Computed values

Formula, System, Functional, Remark, Result
[Ce(H2O)8]^3+ + C2H6O7P2^2- = [Ce(C2H6O7P2)(H2O)6]^+ + 2 H2O (aqueous), "ligand, in any protonation state: 1-hydroxyethane-1,1-diphosphonate", r2SCAN-D4/SMD//B3LYP-D4 with no outer waters, "the same calculation in ωB97M-V/SMD missed its lab check; the method's mean absolute error on like measurements is 10.1 log units; Ce's f orbital was held fixed, which can move it by several kJ/mol", common logarithm of the equilibrium binding constant at 25 °C 15.3
aqueous species Hf(C3H2O4)(OH)(H2O)5⁺, "square antiprismatic, singlet, ligand bound by 2 carboxyl O; ligand, in any protonation state: malonate", ωB97M-V/SMD//B3LYP-D4 with 12 explicit outer waters, -, total charge on the outer waters from IAO population analysis 0.37 e